Calculated properties

Task: estimate the DFT-LDA result for In substituting for Mg in wurtzite MgTe [P63mc] (1 in 18) (remark: doubtful).
Answer: net spin magnetisation per cell 0.449 μB and maximum atom-resolved spin moment 0.069 μB

Task: estimate the GGA-PBE result for the (110) surface of FeRu [P4/mmm] (7.3 Å film) (remark: doubtful).
Answer: E_vac − E_F 4.58 eV

Task: estimate the GGA-PBE result for the (11-20) surface plane of h-MgO (8.8 Å film).
Answer: average nearest-neighbor distance 2.002 Å, separation of the film's two opposite outermost atomic planes 7.042 Å and minimum nearest-neighbour distance 1.981 Å

Task: estimate the PET-OMat-S (machine-learned potential) result for the neutral N vacancy in InAlN₂ [I-42d, tetragonal] (32-atom cell, from the pure elements).
Answer: formation enthalpy 2.44 eV

Task: estimate the PW91 result for the neutral Sb vacancy in InAlPSb [P3m1, trigonal] (36-atom cell).
Answer: calculated widest DOS gap near the Fermi level E_F 0.289 eV and calculated energy of the lowest unoccupied state relative to the highest occupied state 0.000 eV

Task: estimate the PET-OMat-S (machine-learned potential) result for the (11-20) surface plane of MnCo [P-6m2, hexagonal] (4.9 Å film).
Answer: γ_surf 2.83 J/m^2

Q: What does r²SCAN give for Hf₃Ge₃N₈ [Imm2, orthorhombic]?
A: The calculated widest DOS gap near the Fermi level E_F is 1.244 eV and the calculated energy of the lowest unoccupied state relative to the highest occupied state is 1.244 eV.

Q: What does DFT-LDA give for the (11-20) surface plane of TaMoC₂ [P-6m2, hexagonal] (7.3 Å film)?
A: The γ_surf is 3.49 J/m^2.

Q: What does GGA-PBE give for Fe₂Co₂Ni [Imm2, orthorhombic]?
A: The E_f is 0.01 eV atom⁻¹.

Task: estimate the optB86b-vdW result for WMoTe4 [P-6m2].
Answer: calculated widest DOS gap near the Fermi level E_F 0.623 eV and calculated energy of the lowest unoccupied state relative to the highest occupied state 0.623 eV

Task: estimate the HSE06@PBE result for a sheet of InGaSe2 [P63mc] (2 layers).
Answer: calculated bandgap 1.72 eV

Task: estimate the GGA-PBEsol result for N substituting for C in TaNbC2 [R-3m] (1 in 14).
Answer: a-axis lattice constant 3.141 Å, lattice parameter c 15.40 Å, average bond length at the dopant site (6 nearest neighbors) 2.271 Å and relative change in volume per atom -0.207 %

Task: estimate the SevenNet-l3i5 (machine-learned potential) result for the (110) surface plane of SrMgScCd [P4mm, tetragonal] (7.8 Å film).
Answer: γ_surf 0.40 J/m^2

Q: What does r2SCAN+D4 give for As2Se3 [C2/m]?
A: The calculated min. direct gap is 0.795 eV.
As measured, As2Se3 (phase not stated) has a smallest direct gap of 2.0 eV (single crystal, 300 K, optical absorption).

Q: What does GGA-PBEsol give for ScHfSi [P6₃/mmc, hexagonal]?
A: The volume per atom is 18.0 Å³ per atom.

Q: What does DFT-LDA give for the (100) surface plane of CoNiSi₄ [Pmmn, orthorhombic] (3.8 Å film) (remark: doubtful: it includes the strain energy of another functional's geometry)?
A: The γ_surf is 1.97 J/m^2.

Task: estimate the GGA-PBEsol result for the (11-20) surface plane of LaAgO₂ [R-3m, rhombohedral] (3.8 Å film).
Answer: conduction band minimum below the vacuum level 1.88 eV

Task: estimate the WC result for KAuO₂ [P2₁/c, monoclinic].
Answer: hole effective mass (harmonic mean over directions) 1.367 m₀

Q: What does PBEsol0 give for Sb replacing Se (site 2 of 8) in Hf₅S₂Se₈ [P3m1, trigonal] (12.5% Sb) (remark: doubtful)?
A: The net spin magnetisation per cell is 0.000 μB and the maximum atom-resolved spin moment is 0.000 μB.

Task: estimate the r²SCAN result for a thin film exposing the (10-10) face of YAuSn (about 8 Å thick, with Ge for the outermost Sn).
Answer: E_vac − E_F 4.45 eV

Task: estimate the r²SCAN result for PbSiGe₆ [Amm2, orthorhombic].
Answer: E_f 0.14 eV atom⁻¹

Task: estimate the GGA-PBE result for the (110) surface plane of VCo₂Sn [Fm-3m, cubic] (4.3 Å film) (remark: doubtful).
Answer: density of states N(E) averaged over approximately E_F ± 0.2 eV 1.348 states/eV per atom and maximum atom-resolved spin moment 0.033 μB

Task: estimate the r²SCAN result for neutral H in an interstitial position in CsCl-type NiAl (32-atom cell).
Answer: density of states N(E) averaged over approximately E_F ± 0.4 eV 0.377 states/eV per atom

Q: What does GGA-PBEsol give for the (0001) surface plane of Mn₃Sn [P6₃/mmc, hexagonal] (6.4 Å film)?
A: The γ_surf is 1.93 J/m^2.

Task: estimate the TPSS result for InSc₂N₃ [P3m1, trigonal].
Answer: calculated widest DOS gap near the Fermi level E_F 1.736 eV and calculated energy of the lowest unoccupied state relative to the highest occupied state 1.736 eV

Q: What does PET-MAD-S 1.6 (machine-learned potential) give for the (010) surface plane of orthorhombic PtSi (9.0 Å film)?
A: The γ_surf is 1.60 J/m^2.

Task: estimate the GGA-PBEsol result for the (001) surface of AlTaO4 [P2/c] (7.3 Å film).
Answer: conduction band minimum below the vacuum level 3.69 eV

Task: estimate the GGA-PBE result for a two-dimensional (2D) nanosheet of GeSe.
Answer: a-axis lattice constant 3.972 Å, length of lattice vector b 4.262 Å and z_max − z_min of the atomic positions 2.617 Å

Task: estimate the GGA-PBE result for the (11-20) surface of anti-CdI2-type Ti2O [P-3m1] (6.0 Å film).
Answer: density of states N(E) averaged over approximately E_F ± 0.2 eV 1.052 states/eV per atom

Task: estimate the r2SCAN+D3(BJ) result for a sheet of Hf2SSe3 [P-3m1] (1 layer).
Answer: average nearest-neighbor distance 2.611 Å, z_max − z_min of the atomic positions 3.151 Å and a-axis lattice constant 7.437 Å

Q: What does SevenNet-l3i5+D3(BJ) (machine-learned potential) give for Bi₂Sb₂SeTe₅ [Pm, monoclinic] (remark: without LO-TO splitting)?
A: The highest optical phonon frequency at Γ is 167 cm-1.

Task: estimate the rev-vdW-DF2 result for CdZn₄S₄Te [Cm, monoclinic].
Answer: calculated energy of the lowest unoccupied state relative to the highest occupied state 0.017 eV